- Nd2ZnMnO6 (space group C2/m): hybrid DFT (HSE06) (remark: 4f levels left out) calculated energy band gap 3.49 eV
- Hf3TiV8 (space group Cm): DFT (r2SCAN) calculated energy band gap 0.00 eV
- C13H22N2O (space group P-1): hybrid DFT (HSE06) calculated energy band gap 6.06 eV
- LiLa2Fe2Po2O12 (space group P3): hybrid DFT (HSE06) calculated energy band gap 1.00 eV
- K4P2S6 (space group P21/c): hybrid DFT (HSE06) calculated energy band gap 4.11 eV
- EuPt4Ag (space group F-43m): DFT (r2SCAN) calculated energy band gap 0.00 eV
- LaBi2O4F (space group P4/mmm): hybrid DFT (HSE06) calculated energy band gap 2.07 eV
- SrPdRhO6 (space group P312): hybrid DFT (HSE06) calculated energy band gap 1.05 eV